First-principles data

Calculations on rhombohedral YRh2Ga (R-3m) with r²SCAN yield a density of states at the Fermi energy of 0.44 per eV per atom.
With r²SCAN, we obtain for Ba2CaTaO6 (C2/m) a density of states at the Fermi energy of 0.57 per eV per atom.
Calculations on MnPd3As2 (P-1) with r²SCAN yield a density of states at the Fermi energy of 0.53 per eV per atom.
With r²SCAN, we obtain for tetragonal Mg4NiPt5 (P4/mmm) a density of states at the Fermi energy of 0.45 per eV per atom.
Calculations on tetragonal LaRhPO (P4/nmm) with r²SCAN yield a density of states at the Fermi energy of 0.31 per eV per atom.
Calculations on cubic Y8Pd24Al (Pm-3m) with r²SCAN yield a density of states at the Fermi energy of 0.20 per eV per atom.
With r²SCAN, we obtain for Mg14ZnSb (P-6m2) a density of states at the Fermi energy of 0.34 per eV per atom.
Calculations on Hf3Zr3FeSn2 (P-62m) with r²SCAN yield a density of states at the Fermi energy of 0.76 per eV per atom.
With r²SCAN, we obtain for tetragonal YSc12In3 (P4/mmm) a density of states at the Fermi energy of 0.75 per eV per atom.
Calculations on monoclinic Pd8Al2Bi (Cm) with r²SCAN yield a density of states at the Fermi energy of 0.41 per eV per atom.
With r²SCAN, we obtain for tetragonal SrCoAl6 (P4/mmm) a density of states at the Fermi energy of 0.40 per eV per atom.
Calculations on tetragonal YCoRu2C (P4/mmm) with r²SCAN yield a density of states at the Fermi energy of 0.40 per eV per atom.
Calculations on hexagonal ScNb4Te8 (P6_3/mmc) with r2SCAN+rVV10 yield a density of states at the Fermi energy of 0.41 per eV per atom.
With r2SCAN+U, we obtain for La3CeCu2O8 (P4mm) a density of states at the Fermi energy of 0.26 per eV per atom.
Calculations on Sc8Ga2Al (Immm) with r²SCAN yield a density of states at the Fermi energy of 0.59 per eV per atom.
With r²SCAN, we obtain for cubic Mo3PtN (Pm-3m) a density of states at the Fermi energy of 0.73 per eV per atom.
With r²SCAN, we obtain for orthorhombic La2Pt3Ga5 (Ibam) a density of states at the Fermi energy of 0.50 per eV per atom.
Calculations on orthorhombic Ca2AuSn3 (Fmmm) with r²SCAN yield a density of states at the Fermi energy of 0.31 per eV per atom.
With r²SCAN, we obtain for rhombohedral Sc4Au3Sn (R-3m) a density of states at the Fermi energy of 0.48 per eV per atom.
With r²SCAN, we obtain for monoclinic Mg8Rh2Pt (C2/m) a density of states at the Fermi energy of 0.32 per eV per atom.
With r²SCAN, we obtain for tetragonal Y5Ga2Sn (I4/mcm) a density of states at the Fermi energy of 0.62 per eV per atom.
With r²SCAN, we obtain for triclinic Mg4Ag2In3 (P-1) a density of states at the Fermi energy of 0.34 per eV per atom.
With r²SCAN, we obtain for orthorhombic La6Pt4Bi (Cmcm) a density of states at the Fermi energy of 0.59 per eV per atom.
With r²SCAN, we obtain for monoclinic Ca2PtGaO6 (P2_1/c) a density of states at the Fermi energy of 0.42 per eV per atom.